Calculated properties

Crystal	Space group	Case	Method	Remark	Result	experimental value
Ti-Ni-Au-Zn compound TiNi2AuZn2	P4mm, no. 99	-	r²SCAN+rVV10	-	density of states within about 0.2 eV of the Fermi level 0.689 states/eV per atom	-
strontium iron arsenide (SrFe2As2)	I4/mmm, no. 139	(101) face, thickness t = 3.7 Å	PW91	doubtful	ionization energy 4.54 eV	-
TiOHCl	Pmm2, no. 25	S_Cl, dopant: S, 25%	HSE	-	net spin moment of the cell 6.999 μB; largest spin moment on one atom 1.584 μB	-
SrAg4PSb	R3m, no. 160	-	LAK	-	density of states within about 0.4 eV of the Fermi level 0.117 states/eV per atom	-
A15 Zr3Au	-	-	GGA-PBEsol	-	density of states within about 0.4 eV of the Fermi level 0.975 states/eV per atom	-
ordered LiCl0.5Br0.5(110) surface	P4/mmm, no. 123	thickness t = 21.4 Å	TPSS	-	ionization energy 6.93 eV	-
Mg-Lu compound Mg3Lu	Pm-3m, no. 221	(111) face, thickness t = 13.0 Å	PET-OMat-S (machine-learned potential)	-	surface energy 0.78 J/m2	-
sylvanite AuAgTe4	-	neutral Va_Ag, 24-site supercell	r²SCAN	-	mean outward shift of the defect site's first shell of neighbours -0.063 Å; largest shift of a host atom 0.185 Å	-
hafnium tungsten oxide (HfWO4)	Cmmm, no. 65	(010) face, thickness t = 3.5 Å	DFT-LDA	doubtful: it includes the strain energy of another functional's geometry	surface energy 1.48 J/m2	-
HgZnSSe	R3m, no. 160	-	GGA-PBE	-	volume 25.2 Å³/atom	-
ordered Mg0.5Zn0.5O	P-4m2, no. 115	Ga_Zn, 1 out of 8	GGA-PBE	-	lattice constant a 3.289 Å; lattice constant c 4.570 Å; mean distance from the doped site to its 4 nearest neighbours 1.911 Å; change in volume per atom 0.921 %	-
L21 Co2MnSi(110) surface	-	thickness t = 5.9 Å	r²SCAN	-	net moment 1.36 μB/atom	-
lanthanum copper antimonide (LaCuSb2)	P4/nmm, no. 129	(100) face, thickness t = 4.3 Å	PBE+D3	-	work function 4.07 eV	-
Co-Fe compound Co3Fe	Pm-3m, no. 221	(111) face, thickness t = 8.0 Å	GGA-PBEsol	-	net moment 1.89 μB/atom	-
Cd5Hg2SeTe6	Imm2, no. 44	neutral Cd_i, vs. pure elements, 28 atoms/cell	r²SCAN+D3(BJ)	doubtful: it includes the strain energy of another functional's geometry	defect formation energy 1.06 eV	-
Fe-Pt-Pd compound Fe2PtPd	Pmmm, no. 47	(110) face, thickness t = 4.3 Å	GGA-PBEsol	-	net moment 1.74 μB/atom	-
chromium tantalum oxide (CrTaO4)	Cmmm, no. 65	(010) face, thickness t = 9.8 Å	GGA-PBEsol	-	mean distance to the nearest neighbour 1.937 Å; distance between the film's outermost nuclei 9.061 Å; shortest distance between two atoms 1.892 Å	-
Ni2Al5	P63/mmc	Ag substituting for Ni (9-fold site), 1 in 8	GGA-PBEsol	-	substitution energy 2.40 eV	-
galena (PbS)	-	-	GGA-PBE	-	shear modulus (Hill average) 29.68 GPa; Young's modulus (Hill average) 74.91 GPa; elastic constant C11 122.5 GPa; elastic constant C12 17.49 GPa; elastic constant C44 19.87 GPa; Poisson's ratio (Hill average) 0.262	shear modulus = 33 GPa (cubic, polycrystal, 293 K), Young's modulus = 70.2 GPa (300 K, ultrasonic pulse-echo), C11 = 127 GPa (rock salt, 300 K), C12 = 28.9 GPa (galena, 298 K), C44 = 24.8 GPa (galena, single crystal, 298 K), Poisson's ratio = 0.28 (galena, isotropic mean value for mineral)
ordered CdS0.75Se0.25(010) surface	Cm, no. 8	thickness t = 8.5 Å	DFT-LDA	-	electron affinity 4.65 eV	-
AuCu3-type YSn3(111) surface	-	thickness t = 8.1 Å	GGA-PBE	-	work function 3.99 eV	-
ordered Ta0.75Nb0.25S2	-	nanosheet	GGA-PBEsol	-	mean in-plane Young's modulus of the sheet 99.50 N/m	-
CoSbS(001) surface	P213, no. 198	thickness t = 5.8 Å	GGA-PBEsol	-	ionization energy 4.48 eV	-
Na5C3N6	Im-3m, no. 229	neutral Va_N, 28-site supercell	r²SCAN	doubtful: the average over energy may be far from the value at the Fermi level itself, and can even change the other way	density of states within about 0.4 eV of the Fermi level 0.212 states/eV per atom	-